Task: estimate the r²SCAN result for CuHg2NiO4 (P2/c).
Answer: largest atomic moment 1.59 μB, magnetisation 0.00 T and lead of parallel spins over the best other order -19 meV per magnetic atom

Task: estimate the r2SCAN+rVV10 result for Bi2CuInO6 (C2/m).
Answer: largest atomic moment 0.95 μB, magnetisation 0.00 T and lead of parallel spins over the best other order -128 meV per magnetic atom

Task: estimate the r2SCAN+U+rVV10 result for PbMnZrO5 (P4/nmm).
Answer: largest atomic moment 2.38 μB, magnetisation 0.30 T and lead of parallel spins over the best other order 1 meV per magnetic atom

Q: What does r²SCAN give for CoPd5Te4 (C2)?
A: The largest atomic moment is 1.46 μB, the magnetisation is 0.00 T, the size of the spin polarisation at Fermi level is 0.00 % and the lead of parallel spins over the best other order is -4 meV per magnetic atom.